DFT results

* HfSe₄Zr, two-dimensional crystal, uniaxial strain εyy = -1.2%, y in-plane and ⊥ shortest lattice vector: PBEsol (remark: doubtful: the gap is so narrow that the bands may be inverted) mean electron mass 0.27 m_e
* Sc2InAl2N5 (C2/c): r2SCAN mean electron mass 0.48 m_e